Calculated properties

zinc blende GaN with Sc on 33.3% of the cation sites, stress-free, one quasi-random Ga32Sc16N48 cell by r2SCAN (remark: not checked against measurements) => E − E$_{wz}$ 30.2 meV per formula unit
nonpolar layered hexagonal Al$_{0.75}$Sc$_{0.25}$N in which the layers are held flat, magnesium substitutes for 6.25% of the cations and 2.08% of the nitrogen sites are left empty to compensate, stress-free, Al$_{33}$Sc$_{12}$Mg$_3$N$_{47}$ SQS supercell, one configuration by r2SCAN+rVV10 (remark: not checked against measurements) => E − E$_{wz}$ 80.6 meV per formula unit
rocksalt-structured Ga$_{0.75}$Sc$_{0.25}$N with substitutional In at a cation fraction of 2.08%, stress-free, Ga$_{35}$Sc$_{12}$InN$_{48}$ SQS supercell, one configuration by LDA (remark: the same calculation in r2SCAN+rVV10 missed its lab check) => E − E$_{wz}$ 441.4 meV per formula unit
rocksalt-structured Zn$_{0.67}$Mg$_{0.33}$O with substitutional Be at a cation fraction of 16.7%, stress-free, Zn$_{24}$Mg$_{16}$Be$_8$O$_{48}$ SQS supercell, one configuration by r2SCAN (remark: the same calculation in r2SCAN+rVV10 missed its lab check) => E − E$_{wz}$ 144.8 meV per formula unit
rock salt GaN with B on 2.08% of the cation sites, stress-free, one quasi-random Ga47BN48 cell by r2SCAN+rVV10 (remark: this method missed its lab check) => E − E$_{wz}$ 886.9 meV per formula unit
zinc and silicon co-doped GaN, hexagonal BN-like polymorph with planarity enforced, 12.5% and 12.5% of cation sites respectively, stress-free, Ga$_{36}$Zn$_6$Si$_6$N$_{48}$ SQS supercell, one configuration by PBEsol (remark: not checked against measurements) => E − E$_{wz}$ 433.1 meV per formula unit
rock-salt AlN co-doped with 25 at.% Ca and 25 at.% Ti (cation basis), stress-free, Al$_{24}$Ca$_{12}$Ti$_{12}$N$_{48}$ SQS supercell, one configuration by HSE06 on r2SCAN+rVV10 geometries (remark: the same calculation in r2SCAN+rVV10 missed its lab check) => E − E$_{wz}$ 191.1 meV per formula unit
vacancy-compensated Ga-doped Zn$_{0.67}$Mg$_{0.33}$O in the layered hexagonal phase, kept flat, with 12.5% Ga and 6.25% vacancies per cation site, stress-free, Zn$_{23}$Mg$_{16}$Ga$_6$O$_{48}$ SQS supercell, one configuration by r2SCAN+rVV10 (remark: not checked against measurements) => E − E$_{wz}$ 1.4 meV per formula unit
zinc blende Al0.67Sc0.33N with In on 12.5% of the cation sites, stress-free, one quasi-random Al26Sc16In6N48 cell by r2SCAN+rVV10 (remark: not checked against measurements) => E − E$_{wz}$ 94.7 meV per formula unit
zb-AlN:Sc with Sc on 37.5% of cation sites, stress-free, Al$_{30}$Sc$_{18}$N$_{48}$ SQS supercell, one configuration by r2SCAN (remark: not checked against measurements) => E − E$_{wz}$ 106.2 meV per formula unit
cubic zinc-blende Al$_{0.75}$Sc$_{0.25}$N with Si substituted on 18.8% of the cation sites and 6.25% of the cation sites left vacant for charge compensation, stress-free, Al$_{24}$Sc$_{12}$Si$_9$N$_{48}$ SQS supercell, one configuration by LDA (remark: not checked against measurements) => E − E$_{wz}$ 65.5 meV per formula unit
zinc blende GaN with Er on 41.7% of the cation sites, stress-free, one quasi-random Ga28Er20N48 cell by HSE06 on r2SCAN+rVV10 geometries (remark: not checked against measurements) => E − E$_{wz}$ 82.6 meV per formula unit
cation-deficient rocksalt GaN with 12.5% Zr and 4.17% compensating vacancies on the cation sublattice, stress-free, Ga$_{40}$Zr$_6$N$_{48}$ SQS supercell, one configuration by r2SCAN+rVV10 (remark: this method missed its lab check) => E − E$_{wz}$ 583.3 meV per formula unit
La-doped layered hexagonal Al$_{0.83}$Sc$_{0.17}$N (16.7% of cation sites, layers held flat), stress-free, Al$_{32}$Sc$_8$La$_8$N$_{48}$ SQS supercell, one configuration by LDA (remark: not checked against measurements) => E − E$_{wz}$ 173.2 meV per formula unit
rock salt Al0.67Sc0.33N with Mg on 8.33% of the cation sites and O on 8.33% of the anion sites, stress-free, one quasi-random Al28Sc16Mg4N44O4 cell by LDA (remark: the same calculation in r2SCAN+rVV10 missed its lab check) => E − E$_{wz}$ -14.9 meV per formula unit
Y-doped layered hexagonal Al$_{0.83}$Sc$_{0.17}$N (8.33% of cation sites, layers held flat), stress-free, Al$_{36}$Sc$_8$Y$_4$N$_{48}$ SQS supercell, one configuration by r2SCAN (remark: not checked against measurements) => E − E$_{wz}$ 162.7 meV per formula unit
zinc and molybdenum co-doped AlN, hexagonal BN-like polymorph with planarity enforced, 6.25% and 2.08% of cation sites respectively, stress-free, Al$_{44}$Zn$_3$MoN$_{48}$ SQS supercell, one configuration by PBEsol (remark: not checked against measurements) => E − E$_{wz}$ 173.5 meV per formula unit
zinc blende AlN with Gd on 25% of the cation sites, stress-free, one quasi-random Al36Gd12N48 cell by r2SCAN+rVV10 (remark: not checked against measurements) => E − E$_{wz}$ 109.0 meV per formula unit
rock salt ZnO with Ca on 50% of the cation sites, stress-free, one quasi-random Zn24Ca24O48 cell by HSE06 on r2SCAN+rVV10 geometries (remark: the same calculation in r2SCAN+rVV10 missed its lab check) => E − E$_{wz}$ 28.2 meV per formula unit
vacancy-compensated Ge-doped AlN in the layered hexagonal phase, kept flat, with 6.25% Ge and 2.08% vacancies per cation site, stress-free, Al$_{44}$Ge$_3$N$_{48}$ SQS supercell, one configuration by PBEsol (remark: not checked against measurements) => E − E$_{wz}$ 189.9 meV per formula unit
zb-ZnO:Be with Be on 16.7% of cation sites, stress-free, Zn$_{40}$Be$_8$O$_{48}$ SQS supercell, one configuration by PBEsol (remark: not checked against measurements) => E − E$_{wz}$ 9.9 meV per formula unit
zb-Al$_{0.75}$Sc$_{0.25}$N:Ga with Ga on 16.7% of cation sites, stress-free, Al$_{28}$Sc$_{12}$Ga$_8$N$_{48}$ SQS supercell, one configuration by r2SCAN (remark: not checked against measurements) => E − E$_{wz}$ 89.1 meV per formula unit
B-doped layered hexagonal Ga$_{0.75}$Sc$_{0.25}$N (16.7% of cation sites, layers held flat), stress-free, Ga$_{28}$Sc$_{12}$B$_8$N$_{48}$ SQS supercell, one configuration by r2SCAN+rVV10 (remark: not checked against measurements) => E − E$_{wz}$ 221.9 meV per formula unit
rock salt ZnO, at its own relaxed lattice constants by RPA@r2SCAN on r2SCAN+rVV10 geometries (remark: the same calculation in r2SCAN+rVV10 missed its lab check) => E − E$_{wz}$ 161.8 meV per formula unit
rock salt AlN with compensating vacancies on 2.08% of the cation sites and compensating vacancies on 2.08% of the N sites, Al$_{47}$N$_{47}$ periodic cell, no epitaxial constraint, relaxed lattice by HSE06 on r2SCAN+rVV10 geometries (remark: the same calculation in r2SCAN+rVV10 missed its lab check) => E − E$_{wz}$ 235.7 meV per formula unit
layered hexagonal (held flat) AlN with Sc on 25% of the cation sites, with the dopants confined to every second basal plane, stress-free, Al36Sc12N48 cell by r2SCAN (remark: not checked against measurements) => E − E$_{wz}$ 141.5 meV per formula unit
layered hexagonal (held flat) Al0.75Sc0.25N with Gd on 4.17% of the cation sites, stress-free, one quasi-random Al34Sc12Gd2N48 cell by r2SCAN (remark: not checked against measurements) => E − E$_{wz}$ 152.2 meV per formula unit
cation-deficient rocksalt AlN with 18.8% Hf and 6.25% compensating vacancies on the cation sublattice, stress-free, Al$_{36}$Hf$_9$N$_{48}$ SQS supercell, one configuration by PBEsol (remark: the same calculation in r2SCAN+rVV10 missed its lab check) => E − E$_{wz}$ 73.7 meV per formula unit
layered hexagonal (held flat) Al0.75Sc0.25N with Zn on 8.33% of the cation sites and O on 8.33% of the anion sites, stress-free, one quasi-random Al32Sc12Zn4N44O4 cell by PBEsol (remark: not checked against measurements) => E − E$_{wz}$ 97.6 meV per formula unit
rs-GaN doped with 12.5 cat.% Zn and compensated by V_N on 4.17% of the N sites, stress-free, Ga$_{42}$Zn$_6$N$_{46}$ SQS supercell, one configuration by r2SCAN+rVV10 (remark: this method missed its lab check) => E − E$_{wz}$ 749.1 meV per formula unit
rocksalt-structured AlN with substitutional Yb at a cation fraction of 16.7%, stress-free, Al$_{40}$Yb$_8$N$_{48}$ SQS supercell, one configuration by r2SCAN+rVV10 (remark: this method missed its lab check) => E − E$_{wz}$ 327.0 meV per formula unit
zinc and titanium co-doped AlN, hexagonal BN-like polymorph with planarity enforced, 4.17% and 4.17% of cation sites respectively, stress-free, Al$_{44}$Zn$_2$Ti$_2$N$_{48}$ SQS supercell, one configuration by PBEsol (remark: not checked against measurements) => E − E$_{wz}$ 167.1 meV per formula unit